With EAM (force field), we obtain for B2 CoAl (Pm-3m) (+1% biaxial strain in the (110) plane) an elastic strain energy of 2.321 meV atom⁻¹ and a ⟨σ∥⟩ (tension positive) of 3.337 GPa.
Calculations on RbLaS2 (R-3m, No. 166) ((0001) in-plane biaxial strain of +1%) with WC yield an elastic strain energy of 1.294 meV atom⁻¹ and a ⟨σ∥⟩ (tension positive) of 0.845 GPa.
With PBE, we obtain for Li2TaNbO6 (R3, No. 146) (applied [0001]–[1-100] shear of +3.6%) an elastic strain energy of 0.692 meV atom⁻¹ and a shear stress τ of 0.521 GPa.
With PBE, we obtain for SiO2 (P6222, No. 180) (under uniaxial strain of +0.5% in the [0001] direction) an elastic strain energy of 0.110 meV atom⁻¹ and a stress along the uniaxial loading direction (positive for tension) of 0.503 GPa.
With PET-OMat-S (machine-learned potential), we obtain for Ge2Sb2Te5 (Cm, No. 8) (under uniaxial strain of +2.4% in the [001] direction) an elastic strain energy of 2.636 meV atom⁻¹ and a stress along the uniaxial loading direction (positive for tension) of 1.010 GPa.
Calculations on SrZrO3 (Pnma, No. 62) (under uniaxial strain of -2% in the [010] direction) with PET-OMat-S+D3(BJ) (machine-learned potential) yield an elastic strain energy of 4.069 meV atom⁻¹ and a stress along the uniaxial loading direction (positive for tension) of -4.827 GPa.
With PBE, we obtain for cubic AlAs (applied [110]–[001] shear of +2.25%) an elastic strain energy of 1.933 meV atom⁻¹ and a shear stress τ of 1.166 GPa.
With PBE, we obtain for sphalerite ZnSe ((001) in-plane biaxial strain of +1.5%) an elastic strain energy of 2.454 meV atom⁻¹ and a ⟨σ∥⟩ (tension positive) of 0.979 GPa.
Calculations on ordered Mg0.5Zn0.5O (P3m1, No. 156) ((11-20) in-plane biaxial strain of +3%) with PBEsol yield an elastic strain energy of 12.08 meV atom⁻¹ and a ⟨σ∥⟩ (tension positive) of 5.708 GPa.
With GFN1-xTB (tight binding), we obtain for Ga4AlN5 (I-4m2) (-0.75% biaxial strain in the (100) plane) an elastic strain energy of 0.898 meV atom⁻¹ and a ⟨σ∥⟩ (tension positive) of -1.521 GPa.
Calculations on ZrO2 (P42/nmc, No. 137) (under uniaxial strain of -2% in the [110] direction) with rigid-ion Morse (force field) (remark: doubtful) yield an elastic strain energy of 9.025 meV atom⁻¹ and a stress along the uniaxial loading direction (positive for tension) of -13.23 GPa.
Calculations on ordered Sn0.5Ge0.5Se2 (P2/m, No. 10) ((100) in-plane biaxial strain of +3%) with LDA (remark: doubtful) yield an elastic strain energy of 11.04 meV atom⁻¹.
With PET-OMAD-S (machine-learned potential), we obtain for CuBS2 (I-42d) (+2.4% biaxial strain in the (001) plane, other dimensions held) an elastic strain energy of 12.89 meV atom⁻¹ and a ⟨σ∥⟩ (tension positive) of 5.916 GPa.
With PBE+D3(BJ), we obtain for BiSb3Te6 (Cm, No. 8) ((100) in-plane biaxial strain of -1.2%) an elastic strain energy of 2.008 meV atom⁻¹ and a ⟨σ∥⟩ (tension positive) of -0.850 GPa.
Calculations on ordered Al0.5In0.5Sb (P-4m2, No. 115) (under uniaxial strain of +0.75% in the [001] direction) with LDA yield an elastic strain energy of 0.247 meV atom⁻¹ and a stress along the uniaxial loading direction (positive for tension) of 0.350 GPa.
With PBE, we obtain for Rb2GeS3 (C2/m) (-0.5% biaxial strain in the (100) plane) an elastic strain energy of 0.362 meV atom⁻¹ and a ⟨σ∥⟩ (tension positive) of -0.158 GPa.
Calculations on ordered Mg0.4Zn0.6O (I-4m2, No. 119) (under uniaxial strain of -0.75% in the [001] direction) with rigid-ion Morse (force field) yield an elastic strain energy of 0.078 meV atom⁻¹ and a stress along the uniaxial loading direction (positive for tension) of -0.276 GPa.
With GFN1-xTB (tight binding), we obtain for a sheet of SnPt3S2Se6 (+1.6% uniaxial strain along a shortest lattice vector) an elastic strain energy of 1.582 meV atom⁻¹ and a uniaxial stress as force per unit width (positive for tension) of 0.824 N/m.
With PET-OMAD-S (machine-learned potential), we obtain for ordered Ga0.5Al0.5N (P4/mmm, No. 123) (under uniaxial strain of -2% in the [001] direction) an elastic strain energy of 3.165 meV atom⁻¹ and a stress along the uniaxial loading direction (positive for tension) of -5.971 GPa.
With PET-OMAD-S (machine-learned potential), we obtain for Cs3Rb2Br2I3 (I4/mmm) (+2.4% uniaxial strain along [001], other dimensions held) an elastic strain energy of 2.007 meV atom⁻¹ and a stress along the uniaxial loading direction (positive for tension) of 0.506 GPa.
With PBEsol, we obtain for ordered Sn0.2Si0.3Ge0.5 (I-4m2, No. 119) (ε = -2.4% along [110], all other strain components zero) an elastic strain energy of 5.132 meV atom⁻¹ and a stress along the uniaxial loading direction (positive for tension) of -2.740 GPa.
With PBE, we obtain for Na6AsPSe8 (P-4, No. 81) ((001) in-plane biaxial strain of -1.5%) an elastic strain energy of 1.545 meV atom⁻¹ and a ⟨σ∥⟩ (tension positive) of -0.548 GPa.
Calculations on ordered GaP0.75Sb0.25 (Amm2, No. 38) (under uniaxial strain of +0.5% in the [100] direction) with GFN1-xTB (tight binding) yield an elastic strain energy of 0.169 meV atom⁻¹ and a stress along the uniaxial loading direction (positive for tension) of 0.451 GPa.
Calculations on ordered AlAs0.5P0.5 (P-4m2, No. 115) (ε = -1.5% along [110], all other strain components zero) with r2SCAN yield an elastic strain energy of 2.017 meV atom⁻¹ and a stress along the uniaxial loading direction (positive for tension) of -1.928 GPa.
With PET-MAD-S 1.6 (machine-learned potential), we obtain for Ga3AlO6 (Cm) (+1% biaxial strain in the (001) plane) an elastic strain energy of 2.406 meV atom⁻¹ and a ⟨σ∥⟩ (tension positive) of 3.735 GPa.
With PET-MAD-S 1.6 (machine-learned potential), we obtain for cubic Laves phase LuAl2 (biaxially strained by +1.5% in the (001) plane, cell otherwise fixed) an elastic strain energy of 5.240 meV atom⁻¹ and a ⟨σ∥⟩ (tension positive) of 2.876 GPa.
Calculations on MoSSe (P-6m2, No. 187) (applied [11-20]–[1-100] shear of +4.5%) with GFN1-xTB (tight binding) yield an elastic strain energy of 6.113 meV atom⁻¹ and a shear stress τ of 2.292 GPa.
With PBE+D3(BJ), we obtain for In3GaSe3S (P3m1) (+3% biaxial strain in the (0001) plane, other dimensions held) an elastic strain energy of 13.42 meV atom⁻¹ and a ⟨σ∥⟩ (tension positive) of 2.402 GPa.
Calculations on TiW (Pm-3m, No. 221) (ε = +2.4% along [111], all other strain components zero) with EAM (force field) yield an elastic strain energy of 11.38 meV atom⁻¹ and a stress along the uniaxial loading direction (positive for tension) of 8.924 GPa.
Calculations on a 2D form of NiBr2 (in-plane uniaxial ε = -1%, ⊥ shortest lattice translation) with PET-OMat-S (machine-learned potential) yield an elastic strain energy of 0.498 meV atom⁻¹ and a uniaxial stress as force per unit width (positive for tension) of -0.416 N/m.
Calculations on TiTaAl6 (Cmmm, No. 65) ((001) in-plane biaxial strain of +3%) with PET-MAD-S 1.6 (machine-learned potential) yield an elastic strain energy of 23.86 meV atom⁻¹ and a ⟨σ∥⟩ (tension positive) of 7.672 GPa.
Calculations on SrRuO3 (I4/mcm) (-1.2% biaxial strain in the (001) plane) with MACE-MPA-0 (machine-learned potential) yield an elastic strain energy of 1.979 meV atom⁻¹ and a ⟨σ∥⟩ (tension positive) of -2.138 GPa.